DFT results

r2SCAN meta-GGA run on a-InGaZnO4, O atom (bonded to 1 Ga and 2 Zn at 1.79 to 1.93 Å), pristine structure from quench run 5 (remark: such values missed their lab check; a learned potential made the glass) finished: electric quadrupole coupling constant C_Q of the O-17 nucleus = 4.03 MHz, η (EFG) = 0.21